First-principles data

Nb3Ag (space group Pm-3n) was studied in HSE06 hybrid DFT, where its DOS within ~0.2 eV of E_F equals 1.261 states/eV per atom.

Within WC, Ni1 Pd2 (space group P-3m1) is found to have a theoretical E_g of 0.00 eV.